formula; space group; system; theory; remark; result
(11-20)-oriented ScPt4Al3 surface; R-3m, no. 166; 8.6 Å slab; HSE12s; -; work function φ 4.74 eV
Mg2TiO4; Pbam, no. 55; Nb-for-Ti substitution, 1 of 4 replaced; r2SCAN+D3(BJ); -; substitution energy E_sub 1.96 eV
AgP3O8; C2/m; Pt substituting for Ag, 1 in 4; PBEsol; -; total spin magnetic moment of the cell 1 μ_B
Sc3InN4; Pmmn, no. 59; Mn-for-Sc substitution (site 2 of 3), 1 of 12 replaced; r²SCAN; -; "total spin magnetic moment of the cell 4 μ_B; highest spin moment of any atom 3.639 μ_B"
Cu3VSeS3; R3m; -; r²SCAN; -; ΔHf -0.70 eV per atom
Si2GeSn; Ama2; (100) surface, 6.0 Å film, hydrogen-capped; HSE06; -; valence band maximum below the vacuum level 5.12 eV
NiAu2Zn2; -; (001) film, around 11 Å in thickness, indices relative to the ordered structure's axes, outermost Zn exchanged for Mg; PBEsol; -; work function φ 3.48 eV
(11-20)-oriented TaAlN2 surface; P3m1, no. 156; 4.7 Å slab; TASK; -; computed band gap 0.24 eV
Sc3VRu4; P4/mmm; (110) surface, 8.8 Å film; r2SCAN+SOC; doubtful: it includes the strain energy of another functional's geometry; surface energy γ 2.18 J m-2
TiMo2; P-3m1, no. 164; -; PBEsol; -; bulk modulus 217 GPa
TiIrZn2; P2_1/m, no. 11; -; PET-MAD-S 1.6 (machine-learned potential); -; volume per atom 14.4 Å³/atom
Sc7Ga5Ge6O30; P1, no. 1; -; r2SCANh; doubtful: it includes the strain energy of another functional's geometry; Sc2GeO5–Ga2GeO5 mixing energy (C2/c endmembers as reference) 25.27 meV per atom
VZn2Ga; P4/mmm, no. 123; -; r2SCAN+SOC; -; computed band gap 0.00 eV
CrN2; P63/mmc; W substituting for Cr, 1 in 18; revTPSS; doubtful: it includes the strain energy of another functional's geometry; substitution energy E_sub 0.70 eV
CrMnFeGa; F-43m, no. 216; neutral H interstitial, vs. pure elements, 32 atoms/cell; PET-OMat-S (machine-learned potential); -; formation enthalpy 0.65 eV
TaNb7; I4/mmm, no. 139; -; r²SCAN; -; "lattice parameter a 4.667 Å; length of lattice vector c 13.23 Å"